DFT results

- monoclinic hafnium(IV) oxide [P2_1/c, #14], tungsten–carbon defect pair (W_Hf–C_O), charge -2, spin 1, on the O site with 4 Hf at a mean 2.20 Å, about C1 symmetry, nucleus: Hf with 6 O at 2.08 to 2.30 Å and 1 C at 2.10 Å, 3.88 Å from the atom with the most spin: DFT-HSE06 (remark: hardly checked against measurements for such a metal; the isotropic part lacks core polarization) Hf-177 isotropic HFCC 11.8 MHz, dipolar ¹⁷⁷Hf hyperfine coupling constant T (A∥ = a_iso + 2T) 1.34 MHz
- hafnium zirconate (HfZrO4) [Pc, #7], oxygen-site sulfur (S_O), polar orthorhombic phase, Hf and Zr in alternate (001) planes, charge -1, spin 1/2, on the O site with 1 Hf and 2 Zr at a mean 2.11 Å, about C1 symmetry, nucleus: Hf with 7 O at 2.06 to 2.24 Å, 3.29 Å from the atom with the most spin: DD-PBE0 on HSE06 geometries (remark: hardly checked against measurements for such a metal; the isotropic part lacks core polarization) Hf-177 isotropic HFCC 16.1 MHz, dipolar ¹⁷⁷Hf hyperfine coupling constant T (A∥ = a_iso + 2T) -0.86 MHz